Q: What does DD-r²SCANH give for chalcopyrite CuBSe2?
A: The photon energy at which the absorption coefficient reaches 10 μm⁻¹ is 3.370 eV, the optical reflectance for 589 nm light is 25.64 %, the refractive index n (λ = 589 nm) is 3.051, the imaginary part of the refractive index at 589 nm is 0.000, the refractive index n (λ = 193 nm) is 2.607 and the imaginary part of the refractive index at 193 nm is 1.141.

Q: What does GW (G0W0 from HSE06) give for Pb2ZrSnO6 (space group P4/mmm, tetragonal)?
A: The photon energy at which the absorption coefficient reaches 10 μm⁻¹ is 4.533 eV, the optical reflectance for 589 nm light is 16.78 %, the refractive index n (λ = 589 nm) is 2.388, the imaginary part of the refractive index at 589 nm is 0.000, the refractive index n (λ = 193 nm) is 2.480 and the imaginary part of the refractive index at 193 nm is 1.279.

Q: What does r²SCAN give for CaBiO3 (space group R-3, rhombohedral)?
A: The photon energy at which the absorption coefficient reaches 10 μm⁻¹ is 1.573 eV, the optical reflectance for 589 nm light is 23.27 %, the refractive index n (λ = 589 nm) is 1.879, the imaginary part of the refractive index at 589 nm is 1.228, the refractive index n (λ = 193 nm) is 2.046 and the imaginary part of the refractive index at 193 nm is 1.387.

Task: estimate the PBEsol result for BeZn3TeS3 (space group R3m, rhombohedral).
Answer: photon energy at which the absorption coefficient reaches 10 μm⁻¹ 3.191 eV, optical reflectance for 589 nm light 23.30 %, refractive index n (λ = 589 nm) 2.864, imaginary part of the refractive index at 589 nm 0.074, refractive index n (λ = 193 nm) 2.080 and imaginary part of the refractive index at 193 nm 2.515

Q: What does HSE06 give for coesite (silicon dioxide) (+2% biaxial strain parallel to (100), zero out-of-plane strain)?
A: The photon energy at which the absorption coefficient reaches 10 μm⁻¹ is 9.215 eV, the optical reflectance for 589 nm light is 4.494 %, the refractive index n (λ = 589 nm) is 1.538, the imaginary part of the refractive index at 589 nm is 0.000, the refractive index n (λ = 193 nm) is 1.641 and the imaginary part of the refractive index at 193 nm is 0.000.
Experimentally, unstrained SiO2 (moganite, C2/c) has a refractive index of 1.52 (at 589 nm, mean index).

Task: estimate the HLE17 result for KAlSe2 (space group I4/mcm, tetragonal) (under biaxial strain of -2.4% in the (001) plane).
Answer: photon energy at which the absorption coefficient reaches 10 μm⁻¹ 4.403 eV, optical reflectance for 589 nm light 13.97 %, refractive index n (λ = 589 nm) 2.194, imaginary part of the refractive index at 589 nm 0.000, refractive index n (λ = 193 nm) 2.692 and imaginary part of the refractive index at 193 nm 1.621

Q: What does HSE06 give for Tl2SnH5F (space group I4mm, tetragonal)?
A: The photon energy at which the absorption coefficient reaches 10 μm⁻¹ is 3.851 eV, the optical reflectance for 589 nm light is 15.51 %, the refractive index n (λ = 589 nm) is 2.299, the imaginary part of the refractive index at 589 nm is 0.000, the refractive index n (λ = 193 nm) is 2.013 and the imaginary part of the refractive index at 193 nm is 2.004.

Q: What does rev-vdW-DF2 give for CSe (space group Pnma, orthorhombic) (pressure: 0.5 GPa)?
A: The photon energy at which the absorption coefficient reaches 10 μm⁻¹ is 1.994 eV, the optical reflectance for 589 nm light is 32.47 %, the refractive index n (λ = 589 nm) is 3.505, the imaginary part of the refractive index at 589 nm is 0.682, the refractive index n (λ = 193 nm) is 1.166 and the imaginary part of the refractive index at 193 nm is 0.273.

Task: estimate the HSE06 result for AgCuIn2S4 (space group I-42m, tetragonal).
Answer: photon energy at which the absorption coefficient reaches 10 μm⁻¹ 2.954 eV, optical reflectance for 589 nm light 19.27 %, refractive index n (λ = 589 nm) 2.548, imaginary part of the refractive index at 589 nm 0.195, refractive index n (λ = 193 nm) 2.444 and imaginary part of the refractive index at 193 nm 1.273

Task: estimate the HSE06 result for CaNiF6 (space group R-3) (+2.4% biaxial strain in the (11-20) plane).
Answer: photon energy at which the absorption coefficient reaches 10 μm⁻¹ 4.533 eV, optical reflectance for 589 nm light 5.885 %, refractive index n (λ = 589 nm) 1.641, imaginary part of the refractive index at 589 nm 0.000, refractive index n (λ = 193 nm) 2.202 and imaginary part of the refractive index at 193 nm 0.014

Q: What does HSE06 give for Pb2AlTaO6 (space group Fm-3m, cubic)?
A: The photon energy at which the absorption coefficient reaches 10 μm⁻¹ is 4.639 eV, the optical reflectance for 589 nm light is 16.40 %, the refractive index n (λ = 589 nm) is 2.361, the imaginary part of the refractive index at 589 nm is 0.000 and the imaginary part of the refractive index at 193 nm is 1.554.

Task: estimate the M06-HF result for Cu4InGaAl2S8 (space group Amm2).
Answer: photon energy at which the absorption coefficient reaches 10 μm⁻¹ 8.140 eV, optical reflectance for 589 nm light 10.33 %, refractive index n (λ = 589 nm) 1.947, imaginary part of the refractive index at 589 nm 0.000, refractive index n (λ = 193 nm) 2.161 and imaginary part of the refractive index at 193 nm 0.000

Task: estimate the PBEsol result for Ag2Bi2ZrO4Se2 (space group I4/mmm, tetragonal) (under biaxial strain of -1.5% in the (001) plane).
Answer: photon energy at which the absorption coefficient reaches 10 μm⁻¹ 1.383 eV, optical reflectance for 589 nm light 35.48 %, refractive index n (λ = 589 nm) 3.812, refractive index n (λ = 193 nm) 1.771 and imaginary part of the refractive index at 193 nm 1.909

Q: What does r²SCAN give for B4BiAsSb2 (space group Amm2, orthorhombic) (+1.6% biaxial strain parallel to (001), zero out-of-plane strain)?
A: The photon energy at which the absorption coefficient reaches 10 μm⁻¹ is 2.489 eV, the optical reflectance for 589 nm light is 36.00 %, the refractive index n (λ = 589 nm) is 3.996, the imaginary part of the refractive index at 589 nm is 0.111, the refractive index n (λ = 193 nm) is 1.647 and the imaginary part of the refractive index at 193 nm is 3.196.

Task: estimate the AM05 result for LaIn2BiSe4 (space group P2/m, monoclinic) (under biaxial strain of +2.4% in the (010) plane).
Answer: photon energy at which the absorption coefficient reaches 10 μm⁻¹ 1.442 eV, optical reflectance for 589 nm light 48.41 %, refractive index n (λ = 193 nm) 0.742 and imaginary part of the refractive index at 193 nm 1.591

Task: estimate the EV93 result for MoO3-II (space group P21/m) (+4.5% shear strain between [100] and [010]).
Answer: photon energy at which the absorption coefficient reaches 10 μm⁻¹ 3.094 eV, optical reflectance for 589 nm light 22.13 %, refractive index n (λ = 589 nm) 2.776, imaginary part of the refractive index at 589 nm 0.000, refractive index n (λ = 193 nm) 1.644 and imaginary part of the refractive index at 193 nm 0.959
Experimentally, unstrained MoO3 (Pnma) has a refractive index of 2.3.

Q: What does PBE0-1/3 give for YLuLa2O6 (space group P-3m1, trigonal)?
A: The photon energy at which the absorption coefficient reaches 10 μm⁻¹ is 7.069 eV, the optical reflectance for 589 nm light is 9.322 %, the refractive index n (λ = 589 nm) is 1.879, the imaginary part of the refractive index at 589 nm is 0.000, the refractive index n (λ = 193 nm) is 2.233 and the imaginary part of the refractive index at 193 nm is 0.117.

Task: estimate the HSE06 result for LaSO (space group Cmce).
Answer: photon energy at which the absorption coefficient reaches 10 μm⁻¹ 4.381 eV, optical reflectance for 589 nm light 16.09 %, refractive index n (λ = 589 nm) 2.340, imaginary part of the refractive index at 589 nm 0.000, refractive index n (λ = 193 nm) 2.438 and imaginary part of the refractive index at 193 nm 1.047

Q: What does HSE06 give for GaAl2B2P5 (space group R3m, rhombohedral) (fixed GaAl2B2As5 cell)?
A: The photon energy at which the absorption coefficient reaches 10 μm⁻¹ is 3.137 eV, the optical reflectance for 589 nm light is 27.86 %, the refractive index n (λ = 589 nm) is 3.236, the imaginary part of the refractive index at 589 nm is 0.030, the refractive index n (λ = 193 nm) is 1.975 and the imaginary part of the refractive index at 193 nm is 3.106.

Task: estimate the RS-DDH result for Ba2Lu2O5 (space group C2/m, monoclinic).
Answer: photon energy at which the absorption coefficient reaches 10 μm⁻¹ 6.208 eV, optical reflectance for 589 nm light 9.439 %, refractive index n (λ = 589 nm) 1.887, imaginary part of the refractive index at 589 nm 0.000, refractive index n (λ = 193 nm) 2.425 and imaginary part of the refractive index at 193 nm 0.230

Q: What does GW (G0W0 from HSE06) give for YSc3BN5 (space group Imm2)?
A: The photon energy at which the absorption coefficient reaches 10 μm⁻¹ is 1.990 eV, the optical reflectance for 589 nm light is 31.51 %, the refractive index n (λ = 589 nm) is 3.451, the imaginary part of the refractive index at 589 nm is 0.587, the refractive index n (λ = 193 nm) is 2.239 and the imaginary part of the refractive index at 193 nm is 1.406.

Q: What does r²SCAN+D3(BJ) give for Zr2PtS6 (space group P-31m, trigonal) (under biaxial strain of +1% in the (0001) plane)?
A: The photon energy at which the absorption coefficient reaches 10 μm⁻¹ is 1.752 eV, the optical reflectance for 589 nm light is 40.23 %, the refractive index n (λ = 589 nm) is 3.821, the imaginary part of the refractive index at 589 nm is 1.527, the refractive index n (λ = 193 nm) is 1.775 and the imaginary part of the refractive index at 193 nm is 1.667.

Task: estimate the r²SCAN result for TlNbF8 (space group Amm2, orthorhombic).
Answer: photon energy at which the absorption coefficient reaches 10 μm⁻¹ 4.580 eV, optical reflectance for 589 nm light 7.798 %, refractive index n (λ = 589 nm) 1.775, imaginary part of the refractive index at 589 nm 0.000 and refractive index n (λ = 193 nm) 1.948

Task: estimate the r²SCAN result for FrKGaAgCl6 (space group F-43m).
Answer: photon energy at which the absorption coefficient reaches 10 μm⁻¹ 3.537 eV, optical reflectance for 589 nm light 11.40 %, refractive index n (λ = 589 nm) 2.018, imaginary part of the refractive index at 589 nm 0.038, refractive index n (λ = 193 nm) 2.013 and imaginary part of the refractive index at 193 nm 0.388

Task: estimate the HSE06 result for RbAlS2 (space group Ama2).
Answer: photon energy at which the absorption coefficient reaches 10 μm⁻¹ 5.465 eV, optical reflectance for 589 nm light 8.462 %, refractive index n (λ = 589 nm) 1.820, imaginary part of the refractive index at 589 nm 0.000, refractive index n (λ = 193 nm) 2.569 and imaginary part of the refractive index at 193 nm 0.416

Q: What does PBEsol give for hexagonal calcium dihydride (initial space group P63/mmc)?
A: The photon energy at which the absorption coefficient reaches 10 μm⁻¹ is 2.244 eV, the optical reflectance for 589 nm light is 24.97 %, the refractive index n (λ = 589 nm) is 2.982, the imaginary part of the refractive index at 589 nm is 0.202, the refractive index n (λ = 193 nm) is 1.267 and the imaginary part of the refractive index at 193 nm is 1.498.

Q: What does PBEsol give for Ag2HgSiS4 (space group Pmn21, orthorhombic) (under biaxial strain of -3% in the (001) plane)?
A: The photon energy at which the absorption coefficient reaches 10 μm⁻¹ is 2.149 eV, the optical reflectance for 589 nm light is 28.56 %, the refractive index n (λ = 589 nm) is 3.230, the imaginary part of the refractive index at 589 nm is 0.439, the refractive index n (λ = 193 nm) is 2.015 and the imaginary part of the refractive index at 193 nm is 1.714.

Q: What does evGW0@r²SCAN give for Pb2YSbO6 (space group Fm-3m, cubic) (fixed Ba2YSbO6 cell)?
A: The photon energy at which the absorption coefficient reaches 10 μm⁻¹ is 3.641 eV, the optical reflectance for 589 nm light is 18.62 %, the refractive index n (λ = 589 nm) is 2.518, the imaginary part of the refractive index at 589 nm is 0.000, the refractive index n (λ = 193 nm) is 1.756 and the imaginary part of the refractive index at 193 nm is 1.912.

Task: estimate the AM05 result for Zr2N2Te (space group Immm) (+3% biaxial strain in the (001) plane).
Answer: photon energy at which the absorption coefficient reaches 10 μm⁻¹ 2.205 eV, optical reflectance for 589 nm light 37.42 %, refractive index n (λ = 589 nm) 4.104, imaginary part of the refractive index at 589 nm 0.425, refractive index n (λ = 193 nm) 2.019 and imaginary part of the refractive index at 193 nm 1.696

Task: estimate the r²SCAN+rVV10 result for Mo3WS12 (space group Cm).
Answer: photon energy at which the absorption coefficient reaches 10 μm⁻¹ 1.494 eV, optical reflectance for 589 nm light 40.22 %, refractive index n (λ = 589 nm) 3.879, imaginary part of the refractive index at 589 nm 1.466, refractive index n (λ = 193 nm) 1.345 and imaginary part of the refractive index at 193 nm 1.564

Task: estimate the HSE06 result for manganese(II) molybdate (space group P4/nbm, tetragonal) (fixed CaMoO4 cell).
Answer: photon energy at which the absorption coefficient reaches 10 μm⁻¹ 4.202 eV, optical reflectance for 589 nm light 14.92 %, refractive index n (λ = 589 nm) 2.259, imaginary part of the refractive index at 589 nm 0.000, refractive index n (λ = 193 nm) 2.410 and imaginary part of the refractive index at 193 nm 1.349
Measurements on unstrained MnMoO4 (C2/m) find a refractive index of 2.11 (mean index, strongly birefringent).

Task: estimate the GW (G0W0 from PBEsol) result for LiAgAl2Sn2Se8 (space group Imm2, orthorhombic) (under uniaxial strain of +1.5% in the [001] direction).
Answer: photon energy at which the absorption coefficient reaches 10 μm⁻¹ 2.695 eV, optical reflectance for 589 nm light 24.55 %, refractive index n (λ = 589 nm) 2.917, imaginary part of the refractive index at 589 nm 0.351, refractive index n (λ = 193 nm) 2.092 and imaginary part of the refractive index at 193 nm 2.297